We ran PBEsol on HSE06 geometries on Nb on Si's site in 4H-SiC [P63mc] (4H polytype, charge -1, spin 1, on the quasi-cubic site of Si, about C3v symmetry, nucleus: C with 3 Si at 1.83 to 1.84 Å and 1 Nb at 2.08 Å, 2.08 Å from the atom with the most spin, mean of 3 alike) and found that its ¹³C isotropic hyperfine parameter a_iso is -4.27 MHz, its dipolar ¹³C hyperfine coupling constant T (A∥ = a_iso + 2T) is 1.21 MHz and its site spin magnetisation (Voronoi-cell integration) is 0.058 electrons.
When the complex formed by a substitutional S dopant and a substitutional S dopant in cubic diamond (carbon) (charge -1, spin 1/2, about Cs symmetry, nucleus: C with 2 C at 1.48 Å and 2 S at 1.66 to 1.92 Å, 1.66 Å from the atom with the most spin, mean of 2 alike) is calculated with PBEsol on HSE06 geometries, the ¹³C isotropic hyperfine parameter a_iso is 14.4 MHz, the dipolar ¹³C hyperfine coupling constant T (A∥ = a_iso + 2T) is 10.0 MHz and the site spin magnetisation (Voronoi-cell integration) is 0.092 electrons.